Calculated properties

A neutral Se vacancy (site 2 of 3) in Sn4S5Se3 (Pm) (24-atom cell, from the pure elements) was studied in PET-OMAD-S+D3(BJ) (machine-learned potential), where its formation energy E_f equals 1.38 eV.

A neutral Hf vacancy defect in hexagonal hafnium diboride (24-atom supercell, B-rich conditions) was studied in r²SCAN, where its formation energy E_f equals 2.24 eV.